Calculated properties

Q: What does HSE06 on r2SCAN+rVV10 geometries give for polar orthorhombic (Pca21) Hf0.5Zr0.5O2 with La on 6.25% of the cation sites and Ta on 6.25% of the cation sites (epitaxially strained to the (001) plane of the polar phase at -2% biaxial strain, in its own lowest-energy orientation, single Hf14Zr14La2Ta2O64 SQS) (remark: not checked against measurements)?
A: The calculated VBM–CBM gap (counting any defect levels) is 5.2 eV.

Q: What does HSE06 on r2SCAN+rVV10 geometries give for polar orthorhombic (Pca21) Hf0.5Zr0.5O2 with Sc on 12.5% of the cation sites and Mo on 6.25% of the cation sites (stress-free, one SQS (Hf13Zr13Sc4Mo2O64), homogeneous switching, polar layers become spacers and spacers become polar) (remark: another path to the same state is lower)?
A: The calculated VBM–CBM gap (at the transition state) is 3.4 eV.

Q: What does HSE06 on r2SCAN+rVV10 geometries give for calcium and silicon co-doped AlN, hexagonal BN-like polymorph with planarity enforced, 16.7% and 16.7% of cation sites respectively (lattice-matched in plane to wurtzite (0001), biaxially strained by -2%, one SQS supercell (Al32Ca8Si8N48)) (remark: this method missed its lab check)?
A: The calculated VBM–CBM gap (counting any defect levels) is 2.1 eV.

Q: What does PBEsol with spin-orbit coupling give for In2SSe2 quintuple layer of α-In2Se3 type (Se-In-Se-In-S from the top) (polar start, lower cation fourfold and upper cation sixfold coordinated, relaxed) (remark: not checked against measurements; another form is lower than the polar one)?
A: The calculated VBM–CBM gap is 0.4 eV.

Q: What does r2SCAN+rVV10 give for a perovskite BaZrO3 supercell of 8 formula units with 2 Zr replaced by Ga and 1 O removed (energetically lowest arrangement found, zero-stress geometry, Amm2 (No. 38)) (remark: not checked against measurements; its symmetry isn't settled)?
A: The calculated VBM–CBM gap is 3.2 eV.

Q: What does PBEsol give for a BaTiO3-based perovskite alloy with 2 Sr on the Ba sublattice and 2 Hf on the Ti sublattice per 8 formula units (space group Cm, single quasi-random configuration, relaxed stress-free cell) (remark: not checked against measurements)?
A: The calculated VBM–CBM gap is 2.4 eV.

Task: estimate the HSE06 on r2SCAN+rVV10 geometries result for titanium-doped ZrO2 in the polar Pca2_1 phase, Ti on 12.5% of cation sites (+2% biaxially strained (111) film, disorder represented by a single Zr28Ti4O64 SQS, concerted polarization flip along the tetragonal pathway) (remark: the polar phase is strongly distorted).
Answer: calculated VBM–CBM gap (at the transition state) 4.7 eV

Task: estimate the HSE06 on r2SCAN+rVV10 geometries result for ZB AlN containing 25% calcium and 25% tin (cation basis) (cell and ions relaxed to zero stress, single Al24Ca12Sn12N48 SQS cell) (remark: this method missed its lab check).
Answer: calculated VBM–CBM gap (counting any defect levels) 1.5 eV

Task: estimate the HSE06 on r2SCAN+rVV10 geometries result for an α-PbO2-type TiO2 supercell of 16 formula units with 1 Ti replaced by Be and another 2 by Sb (stress-free P1 structure, lowest-energy arrangement identified) (remark: not checked against measurements; the α-PbO2-type cell is partly reconstructed; the α-PbO2-type cell's phonons weren't tested).
Answer: calculated VBM–CBM gap 4.1 eV

Task: estimate the r2SCAN+rVV10 result for orthorhombic antipolar Hf0.5Zr0.5O2 (space group No. 61, Pbca) containing calcium on 3.12% and tungsten on 3.12% of its cation sites (cell and ions relaxed to zero stress, single Hf15Zr15CaWO64 SQS cell) (remark: not checked against measurements).
Answer: calculated VBM–CBM gap (counting any defect levels) 2.9 eV

Task: estimate the HSE06 on r2SCAN+rVV10 geometries result for wurtzite Al0.75Sc0.25N co-doped with Mg (8.33% of cation sites) and Ti (8.33% of cation sites) (0 GPa, one Al28Sc12Ti4Mg4N48 quasirandom supercell, spatially uniform +P to −P switching through P6_3/mmc).
Answer: calculated VBM–CBM gap (at the transition state) 2.4 eV

Q: What does HSE06 on r2SCAN+rVV10 geometries give for layered hexagonal (held flat) Al0.75Sc0.25N with Zr on 6.25% of the cation sites and compensating vacancies on 2.08% of the cation sites (clamped to the wurtzite phase's (0001) plane at +3% biaxial strain, one quasi-random Al32Sc12Zr3N48 cell) (remark: this method missed its lab check)?
A: The calculated VBM–CBM gap (counting any defect levels) is 2.7 eV.

Q: What does LDA give for a bilayer of boron phosphide on WSSe (Se-W-S from the bottom) in AbA Ca stacking (sites lettered from the bottom, anions in capitals, strained to a common lattice) (remark: not checked against measurements)?
A: The calculated VBM–CBM gap is 0.9 eV.

Q: What does r2SCAN+rVV10 give for Pca2₁ Hf0.5Zr0.5O2 with 6.25% Y on cation sites and 3.12% H on anion sites (cell and ions relaxed to zero stress, single Hf15Zr15Y2O62H2 SQS cell) (remark: not checked against measurements)?
A: The calculated VBM–CBM gap (counting any defect levels) is 4.5 eV.

Task: estimate the HSE06 on r2SCAN+rVV10 geometries result for perovskite BaTiO3 with 2 La for Ba and 2 Ga for Ti in 8 formula units (one quasi-random cell, stress-free, space group Cm) (remark: not checked against measurements).
Answer: calculated VBM–CBM gap 3.6 eV

Task: estimate the HSE06 on r2SCAN+rVV10 geometries result for polar orthorhombic ZrO2 (Pca2₁) with C on 1.56% of anion sites, charge-compensated by vacancies on 1.56% of O sites (σ = 0, Zr32CO62 supercell) (remark: not checked against measurements).
Answer: calculated VBM–CBM gap (counting any defect levels) 3.6 eV

Q: What does HSE06 on r2SCAN+rVV10 geometries give for Ca+Nb co-substituted rocksalt GaN (cation-site fractions: 33.3% Ca, 16.7% Nb) (cell and ions relaxed to zero stress, single Ga24Ca16Nb8N48 SQS cell) (remark: this method missed its lab check)?
A: The calculated VBM–CBM gap (counting any defect levels) is 2.4 eV.

Q: What does HSE06 give for polar orthorhombic (Pca21) Hf0.5Zr0.5O2 with Zn on 3.12% of the cation sites and W on 3.12% of the cation sites (stress-free, one quasi-random Hf15Zr15ZnWO64 cell) (remark: not checked against measurements)?
A: The calculated VBM–CBM gap (counting any defect levels) is 4.1 eV.

Q: What does r2SCAN+rVV10 give for magnesium and hafnium co-doped AlN, hexagonal BN-like polymorph with planarity enforced, 16.7% and 16.7% of cation sites respectively (lattice-matched in plane to wurtzite (0001), biaxially strained by 0%, one SQS supercell (Al32Mg8Hf8N48)) (remark: the same calculation in HSE06 missed its lab check)?
A: The calculated VBM–CBM gap (counting any defect levels) is 1.2 eV.

Task: estimate the HSE06 on r2SCAN+rVV10 geometries result for non-polar orthorhombic HfO2 (space group Pbcn) doped with 12.5 cat.% Al and charge-balanced by oxygen vacancies on 3.12% of oxygen sites (epitaxially strained to the (001) plane of the polar phase at -2% biaxial strain, in its own lowest-energy orientation, single Hf28Al4O62 SQS) (remark: not checked against measurements).
Answer: calculated VBM–CBM gap (counting any defect levels) 5.7 eV

Q: What does HSE06 on r2SCAN+rVV10 geometries give for a bilayer of GaSe-type GaInSe2 (Se-Ga-In-Se from the bottom) on SnSe2 in AbC AbbA stacking (site order bottom to top, uppercase = anion, coherently strained layers) (remark: not checked against measurements)?
A: The calculated VBM–CBM gap is 1.1 eV.

Q: What does HSE06 on r2SCAN+rVV10 geometries give for Y-substituted polar orthorhombic HfO2 with Y on 6.25% of cation sites and 1.56% of the O sites vacant to compensate it (+3% biaxially strained (111) film, disorder represented by a single Hf30Y2O63 SQS, concerted polarization flip via Pbcm as the oxygens pass between cations from one side of their plane to the other)?
A: The calculated VBM–CBM gap (at the transition state) is 5.0 eV.

Q: What does LDA give for O-deficient orthorhombic Pca2_1 Hf0.5Zr0.5O2 with uncompensated vacancies on 3.12% of the O sites (epitaxially strained to the (111) plane of the polar phase at 0% biaxial strain, in its own lowest-energy orientation, single Hf16Zr16O62 SQS) (remark: not checked against measurements)?
A: The calculated VBM–CBM gap (counting any defect levels) is 1.4 eV.

Q: What does r2SCAN give for tetragonal (P42/nmc) Hf0.5Zr0.5O2 with Sr on 6.25% of the cation sites and Nb on 12.5% of the cation sites (stress-free, one quasi-random Hf13Zr13Nb4Sr2O64 cell) (remark: not checked against measurements; the tetragonal cell is distorted, and is tetragonal only on average)?
A: The calculated VBM–CBM gap (counting any defect levels) is 3.7 eV.